Computed values

| Crystal | Symmetry | Case | Functional | Remark | Isotropic component of the ⁹¹Zr hyperfine tensor [MHz] |
|---|---|---|---|---|---|
| monoclinic ZrO₂ | P2₁/c, #14 | O-site Cl next to an O-site vacancy (Cl_{O}–V_{O}), charge -2, spin 1/2, on the O site with 4 Zr at a mean 2.21 Å and the O site with 3 Zr at a mean 2.09 Å, about C1 symmetry, nucleus: Zr with 6 O at 2.06 to 2.26 Å, 3.47 Å from the atom with the most spin | PBEsol on HSE06 geometries | hardly checked against measurements for such a metal; much of the isotropic part may be the PAW potential's error; the isotropic part is numerically unsure by about 3 MHz; the orbital term is left out, and may be large; the isotropic part lacks core polarization | -3.80 |